DFT (r2SCAN) run on Na4Be4AsP3 (P-6m2) finished: enthalpy of formation = -0.57 eV per atom
r2SCAN+rVV10 run on NaThS2 (R-3m) finished: enthalpy of formation = -1.87 eV per atom
DFT (r2SCAN) run on Th3ScPb3Bi (P3m1) finished: enthalpy of formation = -0.47 eV per atom
r2SCAN+rVV10 run on TlIBr (I-4m2) finished: enthalpy of formation = -0.49 eV per atom
DFT (r2SCAN) run on CuGaCl4 (P-42c) finished: enthalpy of formation = -1.11 eV per atom
hybrid DFT (HSE06) run on Cu2GaBSe4 (I-4) finished: enthalpy of formation = -0.43 eV per atom
DFT (r2SCAN) run on Li2PbSe2 (P-3m1) finished: enthalpy of formation = -1.10 eV per atom
r2SCAN+rVV10 run on Mg2Al2PbC2 (P-3m1), treated as non-magnetic finished: enthalpy of formation = -0.14 eV per atom
r2SCAN+rVV10 run on CaMg5Sb4 (I-4m2) finished: enthalpy of formation = -0.56 eV per atom
DFT (r2SCAN) run on SrCa8P (P-3m1) finished: enthalpy of formation = -0.29 eV per atom
r2SCAN+rVV10 run on MgAl2As2 (R-3m) finished: enthalpy of formation = -0.47 eV per atom
DFT (r2SCAN) run on FeGeSe2 (Pc) finished: enthalpy of formation = -0.27 eV per atom
DFT (r2SCAN) run on ScCoSi (Pnma) finished: enthalpy of formation = -0.79 eV per atom
r2SCAN+U run on cesium hexafluoronickelate(IV) (Fm-3m) finished: enthalpy of formation = -2.42 eV per atom
DFT (r2SCAN) run on lead orthosilicate (Cm) finished: enthalpy of formation = -2.00 eV per atom [experimental value: Pb2SiO4 (phase not stated): formation enthalpy -1309 kJ/mol (crystalline state)]
DFT (r2SCAN) run on Zr5Si3N (P63/mcm) finished: enthalpy of formation = -1.17 eV per atom
HSE06+D3 run on BaSnS3 (Pnma) finished: enthalpy of formation = -1.39 eV per atom
r2SCAN+rVV10 run on ordered MnSe0.75S0.25 (Pmm2) finished: enthalpy of formation = -0.96 eV per atom
DFT (r2SCAN) run on ordered Rb0.75Na0.25TaO3 (Amm2), treated as non-magnetic finished: enthalpy of formation = -2.84 eV per atom
DFT (r2SCAN) run on K2TeS2 (Imm2) finished: enthalpy of formation = -0.94 eV per atom
DFT (r2SCAN) run on Ag2Pb3Bi (Fmm2) finished: enthalpy of formation = 0.04 eV per atom
DFT (r2SCAN) run on FrUTaO6 (P41) finished: enthalpy of formation = -3.08 eV per atom
DFT (r2SCAN) run on YAuS2 (P-421m) finished: enthalpy of formation = -1.42 eV per atom
r2SCAN+rVV10 run on Zr(OH)2F2·5H2O (P-1) finished: enthalpy of formation = -1.59 eV per atom
DFT (r2SCAN) run on titanium dioxide-II (Pbcn) finished: enthalpy of formation = -3.32 eV per atom [experimental value: TiO2 (tetragonal (γ)): formation enthalpy -944 kJ/mol (298 K)]
r2SCAN+rVV10 run on NiAs-type barium oxide (P63/mmc) finished: enthalpy of formation = -2.71 eV per atom [experimental value: BaO (rock-salt, Fm-3m): formation enthalpy -556.6 kJ/mol (298 K)]
r2SCAN+D4 run on I-copper tungsten selenide finished: enthalpy of formation = -0.37 eV per atom
DFT (r2SCAN) run on In2AsP3O12 (P63) finished: enthalpy of formation = -2.15 eV per atom
DFT (r2SCAN) run on TiRuRhIn (P4/nmm) finished: enthalpy of formation = -0.68 eV per atom
DFT (r2SCAN) run on C15b PrMgNi4 finished: enthalpy of formation = -0.25 eV per atom
r2SCAN+rVV10 run on Na2HgSnTe4 (I-42m) finished: enthalpy of formation = -0.55 eV per atom
r2SCAN+rVV10 run on Zr2CBi2 (R-3m) finished: enthalpy of formation = -0.61 eV per atom